Calculated properties

According to r²SCAN, Ca2Cu15Ag2 [R-3m] has an ε″ (interband, 3 eV) of 8.3 and an ε″ (interband, 5 eV) of 4.3.